Formula & Space group & Functional & Bulk modulus B$_0$ [GPa] \\
\hline
Fe$_2$Ge$_8$Mg$_{11}$Mn$_8$O$_{40}$V & R$\bar{3}$m & r²SCAN+U & 174 \\